| Crystal | Space group | Functional | Remark | Enthalpy of mixing ΔH_mix from the Pnma end members BiPTe and BiPS [meV per atom] |
|---|---|---|---|---|
| Bi₂P₂TeS | Pmn2₁, No. 31 | DFT-HSE06 | doubtful: it includes the strain energy of another functional's geometry | 18.92 |